First-principles data

PdPt7Bi2Sb2 (I4/mmm) by r2SCAN meta-GGA => Pd 4d PDOS at EF (states/eV/Pd atom) 0.99, Pt 5d PDOS at EF (states/eV/Pt atom) 0.49, Bi 6s PDOS at EF (states/eV/Bi atom) 0.049, Bi 6p PDOS at EF (states/eV/Bi atom) 0.44, Sb 5s PDOS at EF (states/eV/Sb atom) 0.045, Sb 5p PDOS at EF (states/eV/Sb atom) 0.42
Re2SbO6 (C2/c, #15) by r2SCAN meta-GGA => Re 5d PDOS at EF (states/eV/Re atom) 0.78, Sb 5s PDOS at EF (states/eV/Sb atom) 0.004, Sb 5p PDOS at EF (states/eV/Sb atom) 0.051, O 2p PDOS at EF (states/eV/O atom) 0.089
La5Sn3Se (P6_3/mcm, #193) by r2SCAN meta-GGA => La 5d PDOS at EF (states/eV/La atom) 0.69, La 4f PDOS at EF (states/eV/La atom) 0.050, Sn 5s PDOS at EF (states/eV/Sn atom) 0.006, Sn 5p PDOS at EF (states/eV/Sn atom) 0.087, Se 4p PDOS at EF (states/eV/Se atom) 0.031
YThAl6 (P-6m2, #187) by r2SCAN meta-GGA => Y 4d PDOS at EF (states/eV/Y atom) 0.22, Th 6d PDOS at EF (states/eV/Th atom) 0.21, Th 5f PDOS at EF (states/eV/Th atom) 0.16, Al 3p PDOS at EF (states/eV/Al atom) 0.099